DFT results

Formula; Symmetry; Functional; Remark; Result
In3Na4O8Pt; C2/m, No. 12; r2SCAN shifted to the HSE06 gap; -; "long-wavelength index of refraction 2.01; high-frequency dielectric constant ε∞ 4.03; index of refraction n for 589 nm light 2.14; long-wavelength refractive-index anisotropy 0.180; 589 nm birefringence 0.333; direct-transition absorption onset at α = 1 × 10⁴ cm⁻¹ 2.35 eV"
Nb2Te9; P-1, No. 2; r2SCAN+rVV10; -; "Nb 4d electron count per atom (filled states) 4.4; centroid of the occupied Nb 4d PDOS (E_VBM = 0) -2.20 eV; Te 5s electron count per atom (filled states) 1.9; centroid of the occupied Te 5s PDOS (E_VBM = 0) -11.23 eV; Te 5p electron count per atom (filled states) 4.1; centroid of the occupied Te 5p PDOS (E_VBM = 0) -2.92 eV"
CoS6V3; P6322, No. 182; DFT (r2SCAN); -; "Co 3d electron count per atom (filled states) 7.6; mean energy of the filled cobalt 3d states measured from the Fermi level -2.45 eV; V 3d electron count per atom (filled states) 3.9; mean energy of the filled vanadium 3d states measured from the Fermi level -2.47 eV; S 3p electron count per atom (filled states) 4.5; mean energy of the filled sulfur 3p states measured from the Fermi level -4.00 eV"
HfO3Sn; R-3, No. 148; r2SCAN+rVV10; -; "bulk/shear modulus ratio 1.62; P-wave velocity VP 3.34 km/s; transverse acoustic velocity 1.95 km/s; vm 2.16 km/s; Debye temp. 250 K; κL,min 0.61 W/(m·K)"
Nb2TaTe8W; Imm2, No. 44; hybrid DFT (HSE06); -; "largest unsigned sphere-projected magnetic moment among niobium sites 0.66 μ_B; largest unsigned sphere-projected magnetic moment among tungsten sites 0.32 μ_B; largest unsigned sphere-projected magnetic moment among tantalum sites 0.26 μ_B"
Ir2La8PtRu; P2/m, No. 10; DFT (r2SCAN); -; "EFG tensor eigenvalue Vzz for Ru -6.91 ×10²¹ V/m²; asymmetry parameter of the electric field gradient at Ru 0.41; magnitude of e²qQ/h at the Ru site 76.8 MHz; highest nuclear quadrupole resonance frequency of ruthenium 22.4 MHz"
Mg3Rh4Zr; P4/mmm, No. 123; DFT (r2SCAN); -; "Zr 4d electron count per atom (filled states) 3.0; mean energy of the filled zirconium 4d states measured from the Fermi level -2.78 eV; Rh 4d electron count per atom (filled states) 8.7; mean energy of the filled rhodium 4d states measured from the Fermi level -2.17 eV"
Ga3Rh2Sr2; C2/m, No. 12; DFT (r2SCAN); -; "Rh 4d electron count per atom (filled states) 8.6; mean energy of the filled rhodium 4d states measured from the Fermi level -2.32 eV; Ga 4s electron count per atom (filled states) 1.3; mean energy of the filled gallium 4s states measured from the Fermi level -6.48 eV; Ga 4p electron count per atom (filled states) 2.3; mean energy of the filled gallium 4p states measured from the Fermi level -2.74 eV"
Al4IrPdSr2; Amm2, No. 38; DFT (r2SCAN); metallic, and in good metals electrons carry most of the heat; "bulk/shear modulus ratio 1.66; P-wave velocity VP 4.50 km/s; transverse acoustic velocity 2.60 km/s; vm 2.89 km/s; Debye temp. 305 K; κL,min 0.68 W/(m·K)"
BaCuAmO2(BO3); P4bm; DFT (r2SCAN); -; "modulus of the Cu atomic spin moment with SO coupling 0.42 μ_B; modulus of the Am atomic spin moment with SO coupling 5.29 μ_B"
As2CuO7Sr; P21/c, No. 14; r2SCAN shifted to the HSE06 gap; -; "long-wavelength index of refraction 1.73; high-frequency dielectric constant ε∞ 2.98; index of refraction n for 589 nm light 1.75; long-wavelength refractive-index anisotropy 0.031; 589 nm birefringence 0.037; Abbe number Vd 50"
Al2Cu2Y; I4/mmm, No. 139; DFT (r2SCAN); -; average volume per atom 17 A^3/atom